Simulation summary

Task: estimate the DFT (r2SCAN) result for V4CrFe3 (C2) (remark: doubtful: the cell and its end members may not have kept one structure).
Answer: energy relative to the composition-weighted average of VCr and VFe in their Imma forms 122.4 meV atom⁻¹